Relaxed structures from a DFT study of these cases:
- a C dangling bond (backed by three C, a C on a Si site of the top layer) with added S near the interface of SiO2 on the polar faces of 4H-SiC (model 4)
- a C dangling bond (backed by three C, a C on a Si site of the top layer) near the interface of SiO2 on the polar faces of 4H-SiC (model 4)

They can include metastable forms and reference structures, such as a clean host or a free molecule. Learned potentials proposed many of the starting structures, and made any amorphous part.

A periodic cell (C92H7O62SSi118, charge +2, net moment 1 μB), relaxed in HSE06:
280
Lattice="11.0972 0 0 -0.4268 11.089 0 -0.2095 -0.4619 25.8273" pbc="T T T"
C 10.223 9.211 0.561
C 1.651 0.392 0.726
C 9.743 1.127 0.728
C 6.715 1.923 0.7
C 0.765 3.331 0.723
C 8.888 4.125 0.659
C 7.183 9.96 0.665
C 3.772 2.575 0.842
C 5.928 4.71 0.809
C 2.952 5.534 0.79
C -0.038 6.281 0.772
C 8.052 7.033 0.803
C 5.074 7.735 0.839
C 2.197 8.564 0.762
C 4.189 10.666 0.758
Si 6.32 0.161 1.268
Si 8.453 2.379 1.309
Si 1.681 6.795 1.319
Si 9.774 7.527 1.323
Si 0.803 9.753 1.324
Si 8.925 10.465 1.264
Si 3.349 0.845 1.391
Si 0.353 1.613 1.357
Si 2.476 3.819 1.368
Si 10.595 4.572 1.353
Si 7.631 5.311 1.389
Si 4.645 6.01 1.38
Si 6.773 8.246 1.393
Si 5.443 3.057 1.531
Si 3.848 8.981 1.534
C 6.359 0.129 3.201
C 0.369 1.598 3.243
C 8.477 2.35 3.219
C 10.608 4.558 3.245
C 1.668 6.793 3.227
C 9.77 7.525 3.226
C 0.801 9.725 3.222
C 8.918 10.462 3.185
C 3.361 0.846 3.276
C 2.495 3.812 3.264
C 7.628 5.295 3.273
C 4.662 6.017 3.274
C 6.782 8.26 3.273
C 5.482 3.06 3.361
C 3.816 8.987 3.362
Si 9.758 1.102 3.849
Si 1.65 0.36 3.877
Si 6.791 1.832 3.895
Si 3.767 2.572 3.923
Si 0.789 3.322 3.879
Si 8.912 4.058 3.883
Si 5.934 4.794 3.925
Si 2.94 5.538 3.875
Si -0.045 6.288 3.858
Si 8.07 7.022 3.884
Si 5.096 7.739 3.926
Si 2.084 8.496 3.898
Si 10.191 9.236 3.859
Si 7.213 9.984 3.86
Si 4.24 10.726 3.906
C 9.755 1.103 5.746
C -0.054 6.284 5.746
C 10.187 9.244 5.747
C 1.65 0.365 5.761
C 6.785 1.837 5.779
C 3.779 2.577 5.791
C 0.789 3.321 5.76
C 8.909 4.056 5.766
C 5.93 4.8 5.793
C 2.934 5.543 5.756
C 8.059 7.021 5.767
C 5.08 7.755 5.793
C 2.076 8.502 5.772
C 7.205 9.986 5.753
C 4.23 10.725 5.782
Si 8.061 0.609 6.41
Si 5.077 1.351 6.418
Si 2.07 2.094 6.399
Si 10.186 2.822 6.401
Si 7.211 3.562 6.416
Si 4.215 4.307 6.396
Si 1.224 5.046 6.38
Si 9.339 5.782 6.39
Si 6.354 6.522 6.416
Si 3.363 7.265 6.398
Si 0.368 8.008 6.391
Si 8.482 8.749 6.389
Si 5.506 9.487 6.412
Si 2.514 10.229 6.397
Si 10.611 10.966 6.387
C -0.058 -0.115 8.278
C 8.055 0.61 8.305
C 5.076 1.346 8.31
C 2.073 2.103 8.282
C 10.185 2.821 8.303
C 7.21 3.563 8.31
C 4.218 4.302 8.273
C 1.224 5.045 8.262
C 9.332 5.78 8.278
C 6.339 6.522 8.296
C 3.361 7.264 8.281
C 0.366 8.009 8.281
C 8.475 8.748 8.279
C 5.502 9.487 8.31
C 2.514 10.23 8.286
Si 1.656 0.38 8.888
Si 9.754 1.096 8.938
Si 6.781 1.842 8.941
Si 3.788 2.582 8.889
Si 0.792 3.335 8.913
Si 8.919 4.061 8.935
Si 5.918 4.792 8.91
Si 2.935 5.529 8.878
Si -0.056 6.271 8.885
Si 8.045 7.016 8.892
Si 5.062 7.762 8.921
Si 2.083 8.499 8.893
Si 10.18 9.252 8.893
Si 7.21 9.98 8.938
Si 4.216 10.71 8.937
C 2.939 5.514 10.746
C 1.661 0.392 10.762
C 9.745 1.091 10.843
C 6.78 1.844 10.841
C 3.791 2.575 10.766
C 0.791 3.341 10.813
C 8.923 4.065 10.839
C 5.91 4.785 10.796
C -0.051 6.269 10.756
C 8.037 7.013 10.758
C 5.057 7.765 10.813
C 2.083 8.494 10.769
C 10.184 9.257 10.769
C 7.21 9.981 10.839
C 4.214 10.704 10.851
Si 1.665 6.749 11.349
Si 9.761 7.513 11.322
Si 0.808 9.75 11.349
Si 3.364 0.877 11.406
Si 0.361 1.607 11.401
Si 5.472 3.06 11.425
Si 2.521 3.791 11.393
Si 7.615 5.29 11.412
Si 4.625 6.029 11.39
Si 6.777 8.253 11.428
Si 6.357 0.118 11.48
Si 8.485 2.347 11.487
Si 10.625 4.586 11.492
Si 3.759 8.971 11.48
Si 8.915 10.444 11.517
C 9.755 7.508 13.136
C 1.701 6.694 13.192
C 0.849 9.797 13.188
C 0.343 1.61 13.257
C 2.628 3.673 13.305
C 7.573 5.275 13.293
C 4.603 6.032 13.26
C 6.784 8.245 13.316
C 6.354 0.121 13.38
C 3.396 1.016 13.353
C 8.465 2.361 13.409
C 5.317 3.017 13.36
C 10.654 4.611 13.496
C 3.734 8.969 13.451
C 8.924 10.411 13.54
C 3.771 2.59 13.728
Si 8.106 7.016 13.817
Si 1.637 0.406 13.855
Si 0.841 3.28 13.947
Si 5.827 4.796 13.887
Si 2.938 5.477 13.874
Si 0.004 6.483 13.931
Si 5.097 7.709 13.923
Si 1.901 8.425 13.923
Si 10.351 9.099 13.931
Si 9.773 1.105 13.991
Si 6.75 1.852 14.013
Si 8.868 4.117 14.021
Si 4.208 10.729 13.967
Si 7.143 9.932 14.064
C 0.385 8.016 15.138
O 8.445 6.977 15.423
O 1.472 0.431 15.502
S 3.743 2.453 15.486
O 5.645 4.895 15.515
O 2.823 5.397 15.506
O 5.377 7.497 15.532
O 10.04 1.222 15.622
O 6.911 1.942 15.643
O 0.903 2.997 15.59
O 8.614 4.355 15.64
O 4.249 10.659 15.609
O 6.758 9.861 15.686
Si 0.445 1.523 16.174
H 0.385 8.075 16.219
Si 8.467 5.75 16.487
Si 5.614 6.209 16.5
Si 5.451 10.206 16.621
Si 2.902 5.507 17.124
Si 6.748 1.851 17.253
O 7.046 6.018 17.276
O 9.791 5.749 17.392
O 1.446 6.094 17.521
O 4.305 6.284 17.454
O 6.24 0.367 17.56
O 5.558 2.882 17.615
O 0.565 1.454 17.753
O 4.866 9.199 17.762
O 3.232 4.118 17.896
O 8.037 2.012 18.22
Si -0.02 6.216 18.234
O -0.338 7.772 18.559
Si 4.495 3.453 18.693
O 10.509 10.388 19.134
Si 0.247 0.877 19.231
Si 4.578 9.62 19.32
O 3.94 -0.259 19.465
O 3.767 2.292 19.488
O 0.052 5.247 19.545
Si -0.014 8.957 19.612
O 5.409 4.338 19.703
O 10.128 1.778 19.816
Si 8.511 1.966 19.79
O 1.585 9.008 19.757
O 5.958 9.999 20.01
O 1.6 0.954 20.111
Si 3.216 0.976 20.199
O 2.249 6.469 20.233
O 4.025 8.365 20.186
O 7.928 3.374 20.384
Si 2.527 8.021 20.621
O 7.958 0.76 20.733
Si 1.081 5.459 20.757
Si 6.46 3.895 20.872
O 8.251 9.279 20.948
O 10.573 8.492 21.076
Si 7.064 10.346 21.09
O 1.8 4.16 21.408
O 5.817 2.605 21.594
O 8.58 6.758 21.741
O 3.655 1.097 21.764
Si 9.158 8.267 21.798
O 6.566 5.138 21.892
O 0.386 6.181 22.027
O 2.145 8.208 22.201
Si 4.58 2.18 22.517
O 6.544 10.07 22.608
Si 7.5 6.114 22.761
O 3.799 3.533 22.937
Si 2.446 4.374 22.896
Si 1.384 7.021 23.015
O 2.599 5.951 23.306
O 6.644 7.381 23.395
O 9.202 8.572 23.406
Si 6.25 8.945 23.735
O 5.204 1.572 23.895
O 8.24 5.189 23.914
O 4.647 9.027 23.981
O 0.979 1.426 24.132
O 7.661 2.56 24.073
O 10.13 3.274 24.113
O 1.5 3.909 24.098
O -0.005 10.058 24.094
O 2.977 -0.34 24.168
O 0.344 7.467 24.178
Si 10.388 8.677 24.509
Si 8.659 3.746 24.587
Si 1.477 0.007 24.692
Si 0.478 2.85 24.697
Si 6.275 2.29 24.868
Si 3.472 9.63 24.891
O 7.034 9.468 25.066
O 5.754 3.848 25.248
O 2.452 8.341 25.235
H 9.542 0.677 25.456
H 2.772 5.082 25.527
H -0.245 5.808 25.505
H 7.806 6.56 25.54
H 3.632 2.121 25.577
H 4.803 7.284 25.575
